Simulation summary

Crystal, Space group, System, Theory, Remark, ²⁹Si principal hyperfine coupling constant (smallest in magnitude) [MHz], ²⁹Si hyperfine parameter A_2 (principal values ordered by magnitude) [MHz], Silicon-29 hyperfine interaction along the principal axis of strongest coupling [MHz]
3C-SiC, F-43m, "Zn on Si's site, 3C polytype, charge +1, spin 3/2, about Td symmetry, nucleus: Si with 4 C at 1.88 to 1.89 Å, 3.46 Å from the atom with the most spin, mean of 12 alike", HSE06 hybrid DFT, the isotropic part lacks core polarization, 1.40, 1.64, 1.74
silicon, -, "Fe–Au complex (Feᵢ–Au_Si), charge -1, spin 2, about Cs symmetry, nucleus: Si with 4 Si at 2.33 to 2.43 Å and 1 Fe at 2.41 Å, 2.41 Å from the atom with the most spin, mean of 2 alike", HSE06 hybrid DFT, the ground state is unsure; the isotropic part lacks core polarization, 2.32, 3.64, 7.05
alpha-quartz silica, #154, "Ga–As complex (Ga_Si–As_Si), charge -1, spin 1/2, about C1 symmetry, nucleus: Si with 4 O at 1.60 to 1.63 Å, 2.96 Å from the atom with the most spin", HSE06 hybrid DFT, this charge is never the stable one; the isotropic part lacks core polarization, 11.6, 12.8, 13.9
HfSiO4, I41/amd, "Cu on Hf's site, charge -2, spin 1/2, about C2v symmetry, nucleus: Si with 4 O at 1.62 to 1.64 Å, 3.51 Å from the atom with the most spin, mean of 2 alike", HSE06 hybrid DFT, the isotropic part lacks core polarization, -7.31, -7.43, -10.9
zinc blende GeSi, -, "Ga–Ga complex (Ga_Si–Ga_Si), an ordered alloy, charge -1, spin 1/2, about C2v symmetry, nucleus: Si with 4 Ge at 2.37 to 2.41 Å, 2.37 Å from the atom with the most spin, mean of 2 alike", HSE06 hybrid DFT, the cell is far too small for this state; the isotropic part lacks core polarization, 4.11, 6.96, 7.57
wurtzite AlN, P63mc, "O on N's site next to Si on Al's site, charge +1, spin 1/2, about Cs symmetry, nucleus: Si with 3 N at 1.78 Å, part of the defect and with the most spin", HSE06 hybrid DFT, this charge is never the stable one; the isotropic part lacks core polarization, -824, -825, -1006
beta-silicon nitride, -, "substitutional Ag on the Si site, charge 0, spin 3/2, about Cs symmetry, nucleus: Si with 4 N at 1.71 to 1.74 Å, 4.13 Å from the atom with the most spin, mean of 2 alike", HSE06 hybrid DFT, the isotropic part lacks core polarization, 4.10, 5.50, 5.88
zircon (ZrSiO₄), -, "P–F complex (P_Si–F_O), charge -1, spin 1/2, about C1 symmetry, nucleus: Si with 4 O at 1.60 to 1.63 Å, 3.65 Å from the atom with the most spin", HSE06 hybrid DFT, this charge is never the stable one; the isotropic part lacks core polarization, -9.50, -9.81, -11.3
sinoite (disilicon dinitride oxide), -, "P–P complex (P_Si–P_Si), charge -1, spin 1/2, about C1 symmetry, nucleus: Si with 1 O at 1.63 Å and 3 N at 1.70 to 1.74 Å, 3.8 Å from the atom with the most spin", HSE06 hybrid DFT, this charge is never the stable one; the isotropic part lacks core polarization, -3.35, -3.44, -4.97
gallium nitride, -, "Si–Ca complex (Si_Ga–Ca_Ga), charge +1, spin 1/2, about C1 symmetry, nucleus: Si with 4 N at 1.73 to 1.80 Å, part of the defect, 5.36 Å from the atom with the most spin", HSE06 hybrid DFT, the isotropic part lacks core polarization, -0.04, 0.28, 0.30